DFT results

1. Sc2Ir3Ga (10-10) surface (P-3m1), film thickness 7.6 Å: r²SCAN+SOC calculated band gap E_g 0.00 eV
2. CeTeCl (0 0 1) surface (P4/nmm), film thickness 8.1 Å: DFT (PBEsol) calculated band gap E_g 0.00 eV
3. Nb5Mn (P4/mmm), (101) surface, 9.1 Å film: HISS calculated band gap E_g 0.00 eV
4. Li3OsO4 (0 1 0) surface (C2/m), film thickness 7.2 Å: N12 (remark: not the ground state) calculated band gap E_g 0.00 eV